{"compound": "Si substituting for Ti at the metastable form of the coincidence interface of C54 TiSi2(001) with N-terminated wurtzite AlN(000-1)", "system": "one antisite atom per 0.79 nm², matched at 4:9 surface cells, rotated by 0.1°, AlN strained by 2.5% and 1.9%, with a the shortest axis and c the longest", "method": "GGA-PBEsol", "remark": "the same calculation in r2SCAN missed its lab check; an idealized interface, with no sites tried inside the AlN; the clean interface may be only metastable; the conductor would break within itself first; includes a transfer of charge that parted faces wouldn't have", "work-of-separation change per antisite atom, Rice–Wang, AlN fracture surface (embrittling if negative) [eV]": -3.78}
{"compound": "isolated neutral P–Pd diatomic system", "system": "lowest electronic state found, the interaction energy over the bare nuclei's repulsion", "method": "scalar-relativistic r2SCAN", "remark": "not checked against measurements", "screening function at r = 0.6 Å": 0.0439, "screening function at r = 0.7 Å": 0.0312, "screening function at r = 0.8 Å": 0.0222, "screening function at r = 0.9 Å": 0.0150, "screening function at r = 1 Å": 0.00997, "screening function at r = 1.1 Å": 0.00658}
{"compound": "amorphous In-Ga oxide (In:Ga = 2:1)", "system": "O atom (bonded to 3 In and 1 Ga; 3.59 Å from the defect) at an O vacancy (charge +2; the missing O was bonded to 1 In and 2 Ga; nearest metals Ga at 2.3 Å, Ga at 2.4 Å, In at 2.4 Å, Ga at 3.1 Å and Ga at 3.1 Å)", "method": "LAK on r2SCAN geometries", "remark": "such values missed their lab check; a learned potential made the glass; the structure isn't a minimum in HSE06; includes a lasting rearrangement of the glass", "¹⁷O NMR quadrupolar coupling parameter C_Q [MHz]": 2.89}
{"compound": "bare Mo(110) versus α-cristobalite SiO2(101) with 4.9 Si-H per nm²", "system": "initial uptake of MoCl5 after the inhibitor (dimethylamino)trimethylsilane (100 Pa; a full layer wherever it stays), precursor at 10 Pa", "method": "transition-state theory on rev-vdW-DF2//r2SCAN+rVV10 (no better than guessing on published processes)", "remark": "this method missed its lab check on sticking probabilities; first steps on ideal surfaces, not a film's selectivity; the limits are for a further step that takes 1 s or no time; this approach missed its lab check on selectivity; uptake on Mo(110) may be too high", "lower limit of log10 of the uptake rate on Mo(110) over that on H-terminated cristobalite (250 °C)": 10, "lower limit of log10 of the uptake rate on Mo(110) over that on H-terminated cristobalite (400 °C)": 8.8, "lower limit of log10 of the uptake rate on Mo(110) over that on H-terminated cristobalite (550 °C)": 8, "upper limit of log10 of the uptake rate on Mo(110) over that on H-terminated cristobalite (250 °C)": 14.5, "upper limit of log10 of the uptake rate on Mo(110) over that on H-terminated cristobalite (400 °C)": 12.3, "upper limit of log10 of the uptake rate on Mo(110) over that on H-terminated cristobalite (550 °C)": 10.9}
{"compound": "the third transition state in the aqueous oxidation of the Ga-As bond of Ga(OH)2(H2O)-AsH2 (a cluster model of GaAs) by HO2⁻", "system": "3 further explicit waters, etchant at 1 mol/L, multistep oxidation; at this point: Ga-As breaks and 2 H transfers", "method": "B3LYP-D4/C-PCM", "distance between the central Ga and the leaving As [Å]": 2.593, "imaginary frequency magnitude [1/cm]": 201}
{"compound": "Si adatom on the Si/Ti-terminated (10-11) surface of Mn5Si3-type Ti5Si3", "system": "ideal cut, lowest-energy termination", "method": "RPBE", "remark": "the same calculation in r2SCAN missed its lab check on pure metals' adatoms; a lower path may exist; uses lower magnetic states in which it wasn't relaxed", "diffusion barrier E_m along [010] [eV]": 1.17, "E_a of diffusion ∥ [010], formation energy included, stoichiometric crystal at 300 °C [eV]": 1.92, "E_TS − E(lowest metastable state) on the migration path along [010] [eV]": 0.95, "activation energy for migration across [010] [eV]": 1.26, "activation energy for diffusion perpendicular to [010] (formation + migration), stoichiometric crystal at 300 °C [eV]": 2.01}
{"compound": "a single Rh adatom on Rh(111) with Mo in a quarter of its top layer", "method": "GGA-PBEsol", "remark": "the added element's arrangement is assumed", "d(ad–Mo), shortest, most stable site [Å]": 2.27, "perpendicular height over the clean surface's highest atom, in the most favorable site [Å]": 1.80, "Bader charge at the lowest-energy site [e]": -0.17, "abs(μ_spin) on the adatom (Hirshfeld, lowest site) [μB]": 0.00}
{"compound": "hydroxylated alpha-Al2O3 (0001) surface with 15.3 bridging OH groups per square nanometre", "system": "reaction O-H* + InMe3 → O-InMe2* + CH4 (first ligand exchange), 1.37 nm² cell", "method": "rev-vdW-DF2//r2SCAN+rVV10", "remark": "r2SCAN+rVV10 missed its lab check on barriers", "ΔE‡ (from the adsorbed state) [eV]": 1.03, "E_TS relative to separated reactants [eV]": -0.03, "reverse barrier from the adsorbed products [eV]": 1.50}
{"compound": "Si(NC4H8)(g) dissociating to Si(g) and NC4H8(g)", "system": "ligand: pyrrolidino", "method": "B2GP-PLYP-D3(BJ)//ωB97X-D3(BJ)", "remark": "not checked against measurements", "bond dissociation energy (BDE) at 0 K [eV]": 3.89}
{"compound": "Si (elemental silicon)", "system": "O_i-N_Si pair, charge +1, Cs symmetry, local vibrational mode: the 2nd highest of 3", "method": "r²SCAN", "harmonic frequency [1/cm]": 643, "harmonic mode frequency ω (64-site supercell, Brillouin zone sampled at one point) [1/cm]": 645, "harmonic vibrational frequency with ¹⁸O substituted for ¹⁶O at the defect O atom [1/cm]": 640, "harmonic wavenumber after ¹⁴N → ¹⁵N isotopic substitution at the defect N atom [1/cm]": 641}
{"compound": "the gas-phase dissociative ionization e⁻ + RhOI2 → RhI2⁺ (rearranged) + O + 2 e⁻", "method": "r2SCAN-D4//ωB97X-D3(BJ)", "remark": "not checked against measurements", "reaction threshold energy from thermochemistry at 0 K [eV]": 13.24}
{"compound": "SiCl4 adsorbed on bare tetragonal SrTiO3(001), SrO-ended", "system": "coverage 0.83 per nm², intact", "method": "r2SCAN+rVV10 in VASP", "remark": "not checked against measurements; the real surface's reconstruction is left out; a bond of the surface opens", "adsorption energy, negative when adsorption is favourable [eV]": -3.26}
{"compound": "4H-SiC", "space_group": "P63mc", "system": "La on C's site, on the 2b site with 4 Si neighbours at a mean 1.88 Å", "method": "HSE", "remark": "less sure for a partly filled d or f shell; a charge may not be stable; an unsure finite-size correction; the host's gap may be too narrow; not checked against measurements", "(5+/3+) transition level above the valence band [eV]": 0.25, "(5+/3+) transition level below the conduction band [eV]": 2.88}
{"compound": "beta-trisilicon tetranitride", "system": "H_i-B_Si pair, net spin 1 μB at charge -1 and 0 μB at charge -2, in a metastable form at charge -1", "method": "DD-r2SCAN", "remark": "it has rearranged away from the named sites; one charge is never the lowest (negative U); the pair isn't bound at some charges; such values missed their lab check", "E_em^vert (e⁻ capture, initial q = -1) [eV]": 3.16, "vertical photoionization energy for electron emission from charge state -2 [eV]": 5.11, "classical (Franck-Condon) emission energy for radiative hole capture at charge -2 [eV]": 1.84, "vertical photoionization energy for hole emission from charge state -1 [eV]": 3.79}
{"compound": "H atom adsorbed on Ru(0001) at a CO precoverage of 5.9 nm⁻²", "system": "1.02 nm² cell", "method": "rev-vdW-DF2", "q_Bader(ads) [e]": -0.24, "ΔΦ (after minus before adsorption) [eV]": 0.08, "largest harmonic frequency of the adsorbed species [1/cm]": 1141}
{"compound": "SiOCH model surface of methylated a-SiO2 (2.8 Si-CH3/nm², 1.4 OH/nm²)", "system": "(1-ethyl-1,4-cyclohexadiene)(ethylbenzene)ruthenium adsorbed on a full inhibitor layer of (dimethylamino)trimethylsilane (bound by SiMe3(NMe2) + H* → SiC3H9* + C2H7N; 0.7 per nm²), 1.45 nm² cell, gas at 10 Pa", "method": "transition-state theory on ωB97M-V//r2SCAN+rVV10", "remark": "not checked against measurements; crowded by its periodic images; one patch of a glass that a learned potential made; the slab may have a lower form; with estimated vibrations", "common logarithm of the fraction of sites occupied by the intact molecule at equilibrium at 250 °C, disregarding reactions": -7.4}
{"compound": "reaction Al(CH3CH(CH2)CH3)* + H* → Al* + CH3CH(CH3)CH3* on Al-terminated γ-TiAl(110)", "method": "rev-vdW-DF2", "remark": "this method missed its lab check", "ΔE‡ from the separately adsorbed reactants [eV]": 2.19}
{"compound": "gas-phase reaction SnCl3(OiPr) → SnCl3(OH) + propene", "method": "transition-state theory on ωB97M-V//PBE0-D3(BJ)", "remark": "not checked against measurements", "log10 of the high-pressure-limit rate constant in s⁻¹ at 200 °C": -11.7, "log10 of the high-pressure-limit rate constant in s⁻¹ at 300 °C": -7.2, "log10 of the high-pressure-limit rate constant in s⁻¹ at 400 °C": -4.0}
{"compound": "ZrO2, antipolar o-phase (Pbca), Al on 6.25% of cation sites, 1.56% of O sites vacant for charge compensation and another 1.56% of O sites vacant without compensation", "system": "stress-free, one quasi-random Zr30Al2O62 cell", "method": "HSE06 on r2SCAN+rVV10 geometries", "remark": "not checked against measurements", "computed band gap (counting any defect levels) [eV]": 2.33}
{"compound": "MgO", "space_group": "Fm-3m", "system": "vacancy of O, charge +1, spin 1/2, about Oh symmetry, nucleus: Mg with 6 O at 2.09 to 2.14 Å, 2.91 Å from the atom with the most spin, mean of 24 alike", "method": "PBEsol on HSE06 geometries", "remark": "the isotropic part lacks core polarization", "²⁵Mg isotropic hyperfine coupling constant [MHz]": -0.65, "magnesium-25 anisotropic HFCC b defined by A∥ = a_iso + 2b [MHz]": -0.05}
{"compound": "clean NiSi(010) slab (Miller indices referred to the Pnma cell with b shortest)", "system": "surface Si atom (bonded to 4 Ni and Si, and to S of the adsorbate; 0.1 Å above the adsorbate-free surface's top heavy atom) beside reacted SOCl2 (split into OS (on Ni and Si) and 2 × Cl (on Si)), coverage 0.89 per nm²", "method": "PBEsol ΔSCF on r2SCAN+rVV10 geometries", "remark": "its lab check passed, but had no case like this; the thin slab distorts; the surface is metastable, as it has a lower form; other products may be lower", "binding energy of the Si 2p3/2 photoemission line (zero at the Fermi level, calibrated using one measured line) [eV]": 99.64, "Si 2p3/2 core-level shift with respect to the substrate line [eV]": -0.12}
{"compound": "m-phase HfO2 (P21/c) with a tin content of 12.5% of all cations", "system": "stress-free, one quasi-random Hf28Sn4O64 cell", "method": "r2SCAN+rVV10", "remark": "not checked against measurements", "average high-frequency dielectric constant ε_∞": 4.56}
{"compound": "amorphous In-Ga-Zn oxide (In:Ga:Zn = 1:1:4)", "system": "O atom (bonded to 3 Ga at 1.82 to 1.87 Å), defect-free, quenched sample 2", "method": "HSE06 on r2SCAN geometries", "remark": "such values missed their lab check; a learned potential made the glass", "¹⁷O NMR quadrupolar coupling parameter C_Q [MHz]": 5.61}
{"compound": "SiH2OC(CF3)(CHC(CF3)(O)) adsorbed on Cu(111)", "method": "rev-vdW-DF2", "remark": "some starts fell apart, so it may be short-lived", "shortest interfacial O–Cu bond, adsorbate O to surface Cu [Å]": 2.10, "shortest interfacial Si–Cu bond, adsorbate Si to surface Cu [Å]": 2.29, "shortest interfacial H–Cu bond, adsorbate H to surface Cu [Å]": 1.79, "longest O–C bond in the adsorbed species [Å]": 1.31, "maximum C-C bond length within the adsorbate [Å]": 1.55, "r(O–Si) within the adsorbate [Å]": 1.74}